{"compound": "Ga₄AlAs₄N", "space_group": "No. 1", "method": "DFT (PBEsol)", "average volume per atom [Å³ per atom]": 19.7}
{"compound": "elpasolite Rb₂NaInF₆", "method": "WC", "remark": "without LO-TO splitting", "highest optical phonon frequency at Γ [cm-1]": 510}
{"compound": "Ba₂Au₄ZnGaIn₂", "space_group": "No. 21", "system": "biaxially strained by +2% in the (001) plane", "method": "HSE06 hybrid DFT", "E_strain [meV atom⁻¹]": 1.935, "average of the two in-plane principal stresses (tension taken as positive) [GPa]": 0.751}
{"compound": "ordered Mg₀.₅Zn₀.₅Hf₀.₂₅Zr₁.₇₅", "space_group": "No. 107", "method": "r2SCAN meta-GGA", "electronic density of states near the Fermi level (within about 0.4 eV) [states/eV per atom]": 0.803, "Hill shear modulus [GPa]": 40.41, "VRH-averaged elastic modulus E [GPa]": 104.0, "highest Γ-point phonon frequency of the simulation cell [cm-1]": 233.3, "mixing enthalpy with respect to P4/mmm MgZr₄Zn and P4/mmm MgHf₄Zn [meV atom⁻¹]": -3.196, "Poisson's ratio νH in the Hill approximation": 0.286}